Computed values

[PBEsol on HSE06 geometries] diamond cubic Si (space group Fd-3m), N on Si's site next to Se on Si's site, charge 0, spin 1/2, about C3v symmetry, nucleus: Si with 1 N at 1.83 Å and 3 Si at 2.36 to 2.43 Å, 4.62 Å from the atom with the most spin, mean of 3 alike (remark: the cell is far too small for this state; sensitive to the k-mesh; rough, as it's sensitive to the k-mesh; the isotropic part lacks core polarization): isotropic part of the ²⁹Si hyperfine tensor = -3.79 MHz, ²⁹Si anisotropic HFCC A_aniso (A∥ = A_iso + 2A_aniso) = -1.23 MHz
[LAK ΔSCF on r²SCAN geometries] TiN(001)/a-Al2O3/TiN(001) (+5.2 O/nm²), Ti atom (bonded to 5 O at 1.75 to 2.18 Å and 1 N at 2.06 Å; bonded to the added O; 1.9 Å into the amorphous Al2O3 from the electrode's outer plane) at interstitial O (1.7 Å into the amorphous Al2O3 from the electrode's outer plane) in a stack (remark: atoms' shifts narrowly missed their lab check; one small model of the interface; the stack has a lower, rebuilt form; includes a wider rearrangement of the stack; atoms move off their sites; a final state screened by an electron from the metal, up to 1 eV under the poorly screened one): Ti 2p3/2 XPS peak position in binding energy (EF = 0, calibrated to one measured peak) = 456.31 eV, Ti 2p core-level shift (CLS) referenced to the mean binding energy within the electrode in the absence of the defect = 1.39 eV
[HSE06] GaN (gallium nitride), P(N)-B(Ga) pair, charge +1, spin 1/2, about Cs symmetry, nucleus: B with 3 N at 1.57 to 1.58 Å and 1 P at 2.15 Å, part of the defect, 2.15 Å from the atom with the most spin (remark: this charge is never the stable one; in a test radical the isotropic part was over 25% off the all-electron value): ¹¹B isotropic HFCC = -22.8 MHz, dipolar hyperfine coupling T of ¹¹B (A∥ = a_iso + 2T) = 4.73 MHz
[harmonic transition-state theory on RPBE//rev-vdW-DF2] reaction HfH(cyclo[CCHCHCHCH])* → HfH* + cyclo[CCHCHCHCH]* on Hf/N-terminated HfN(100) (remark: DFT didn't follow the whole path): base-10 logarithm of the forward reaction rate constant in s⁻¹ at 200 °C = -14.8, base-10 logarithm of the forward reaction rate constant in s⁻¹ at 300 °C = -10.0, base-10 logarithm of the forward reaction rate constant in s⁻¹ at 400 °C = -6.6, log10(k_rev/s⁻¹) at 300 °C, per site at unit coverages = 7.4
[HSE06 ΔSCF] SiO2/Si(110), O atom (bonded to 1 P at 1.59 Å and 1 Si at 1.60 Å with an angle of 166°; bonded to the added P; 4.0 Å into the amorphous SiO2 from the interface) at a Si dangling bond (backed by three O) with P in place of the Si (charge 0; 4.3 Å into the amorphous SiO2 from the interface) in a stack (remark: atoms' shifts narrowly missed their lab check; one small model of the interface): O 1s core-level shift (CLS) referenced to the same atom in the defect-free cell = 0.02 eV
[optB88-vdW//rev-vdW-DF2] surface reaction SiH4* + I* ⟶ SiH3* + HI* over Si-terminated NbSi2(10-12) with 5.2 nm⁻² of preadsorbed I, surface cell area 1.53 nm² (remark: not checked against measurements; the layer rearranges into a higher form than its reference, and a lower one may exist; an adsorbed state may be short-lived): ΔEr (each adsorbed species calculated separately) = 0.52 eV
[PBEsol on r²SCAN geometries] RuSi (ruthenium silicide) (space group Pm-3m, cubic), antimony diffusion by exchange with a vacancy, on the Si sublattice, in a pair with one Si vacancy (remark: not checked against measurements): Eb(solute–vacancy), with Eb > 0 for attraction = 0.53 eV
[HSE06] GaAs (gallium arsenide), v(As)-O(As) pair, spin-polarized, total moment 1 μB at charge state +1 and 0 μB at charge state 0, not the lowest-energy structure but a metastable one at charge state +1 (remark: one charge is never the lowest (negative U); one vibration describes it poorly; from an extrapolated curve; such barriers missed their lab check, and real ones can be far lower): classical hole trapping barrier from configuration-coordinate potential energy curves, defect charge 0 before capture = 0.01 eV, Marcus barrier for valence-band hole capture by the 0 charge state = 0.00 eV
[HSE06-D3//r²SCAN+rVV10] CF2/α-Al2O3(0001), hydroxylated (terminal OH: 5.1 nm⁻², bridging OH: 5.1 nm⁻²), adsorbed as the whole molecule, 0.73 per square nanometre (remark: not checked against measurements; at best metastable, as a reacted form is lower in r2SCAN+rVV10; a bond of the surface opens): electronic adsorption energy ΔE_ads, exothermic negative = -1.06 eV
[r²SCAN on HSE06 geometries] quartz (SiO2) (space group P3221, trigonal), Zr(Si)-C(O) pair, charge +1, spin 1/2, about C1 symmetry, nucleus: O with 2 Si at 1.60 to 1.61 Å, 3.12 Å from the atom with the most spin (remark: a lower, rearranged state exists): ¹⁷O nuclear quadrupole coupling e²Qq/h = -5.08 MHz, ∫(ρ↑ − ρ↓) dV over the atom's Voronoi cell = 0.010 electrons
[r2SCAN] amorphous oxide with a metal composition of In:Ga:Zn = 10:1:1, In atom (bonded to 5 O; to 6 O without the defect; 1.91 Å from the defect) at an O vacancy with one H 3.1 Å away (charge -1; as H on metal; the missing O was bonded to 4 In; the metals nearest to the vacant site are In at 1.7 Å, In at 1.9 Å, In at 2.2 Å, In at 3.1 Å and In at 3.7 Å) (remark: such values missed their lab check, which had only other elements; a learned potential made the glass; it may ionize in a larger cell; metals trap two of the electrons, and in HSE06 such forms are almost never as stable as charge +1): ¹¹⁵In nuclear quadrupole coupling constant (C_Q) = -247 MHz, EFG asymmetry parameter η = 0.57
[HSE06] near-interfacial V_O in an amorphous La2O3/SiO2 bilayer, both layers amorphous, mixed La/Si coordination (2 La, 1 Si), 0.5 Å inside a-La2O3 from interface 1, EF at the top of the a-La2O3 valence band, μ set by molecular O2 (remark: one site in one model; not converged with the cell's size; not checked against measurements): formation energy of the +1 charge state = 3.32 eV